compound & space group & method & result \\
\hline
RbGdSe₂ & R3̄m & r²SCAN+rVV10 & hole effective mass in the ab plane 0.59 m₀; mh* (∥ c) 3.7 m₀ \\
wolframite-type NiMoO₄ & - & r²SCAN+U & effective mass of holes at 8° to the ab-plane normal 2.8 m₀; valence-band hole effective mass at an angle of 8° to a 4.1 m₀; hole effective mass along [010] 7.9 m₀ \\
Y6C3SeS2 & C2/m & r²SCAN & hole effective mass along [010] 0.43 m₀; hole band mass in a direction inclined at 8° to [001] 0.45 m₀; mh at 8° to the (100) plane normal 0.52 m₀ \\
PdPTe & Pbcn & r²SCAN+rVV10 & hole effective mass along the a axis 0.30 m₀; hole effective mass along [010] 3.8 m₀; mh* (∥ c) 4.5 m₀ \\
Pm₆UO₁₂ & R3̄ & r²SCAN & hole effective mass in the ab plane 2.9 m₀; mh* (∥ c) 19 m₀ \\
Na2Np2VS6 & C2/m & r²SCAN & effective hole mass 17° away from the [101̄] direction 6.4 m₀; hole effective mass along [010] 6.5 m₀; effective hole mass 14° away from the [101] direction 12 m₀ \\
C₈H₄N₂S₂ & P2₁/c & r²SCAN+rVV10 & valence-band hole effective mass at an angle of 2° to a 1.1 m₀; effective mass of holes at 2° to the ab-plane normal 12 m₀; hole effective mass along [010] 19 m₀ \\
Ba₅Bi₅O₁₃ & C2 & r²SCAN & hole band mass in a direction inclined at 7° to [001] 0.31 m₀; hole effective mass along [010] 0.74 m₀; mh at 7° to the (100) plane normal 0.94 m₀ \\
K2WSe4 & Pnma & r²SCAN+rVV10 & hole effective mass along [010] 0.51 m₀; mh* (∥ c) 2.4 m₀; hole effective mass along the a axis 2.7 m₀ \\
ZnScCrO₄ & Imma & r²SCAN+U & mh* (∥ c) 2.0 m₀; hole effective mass along [010] 3.9 m₀; hole effective mass along the a axis 6.8 m₀ \\
Cs₃SbF₆ & R3 & r²SCAN & hole effective mass in the ab plane 21 m₀; mh* (∥ c) 8.8 m₀ \\
NiSnTeO₆ & P3̄1c & r²SCAN+U & hole effective mass in the ab plane 7.1 m₀; mh* (∥ c) 1.6 m₀ \\
Cs₂CaCd₂Se₄ & C2/m & r²SCAN+rVV10 & hole band mass in a direction inclined at 15° to [001] 0.46 m₀; mh at 15° to the (100) plane normal 1.8 m₀; hole effective mass along [010] 3.7 m₀ \\
FrNdSe₂ & R3̄m & r²SCAN+rVV10 & hole effective mass in the ab plane 0.62 m₀; mh* (∥ c) 3.9 m₀ \\
C₁₅H₁₈N₂O₂ & P1 & r²SCAN+rVV10 & hole effective mass at 18° from the normal to the ac plane 11 m₀; valence-band hole effective mass at an angle of 9° to a 16 m₀ \\
LiSr2TaN3F & Pbca & r²SCAN & hole effective mass along the a axis 2.6 m₀; hole effective mass along [010] 6.9 m₀; mh* (∥ c) 10 m₀ \\